G0W0@ωB97X-D3(BJ)//ωB97X-D3(BJ) run on gaseous GeCl3(NC4H8), name: trichloro(pyrrolidino)germane (remark: not checked against measurements) finished: binding energy of occupied level 18 counted down from the HOMO, degenerate levels counted once = 23.7 eV, binding energy of occupied level 19 counted down from the HOMO, degenerate levels counted once = 24.4 eV, binding energy of occupied level 20 counted down from the HOMO, degenerate levels counted once = 25.0 eV, binding energy of occupied level 21 counted down from the HOMO, degenerate levels counted once = 26.2 eV, binding energy of occupied level 22 counted down from the HOMO, degenerate levels counted once = 28.7 eV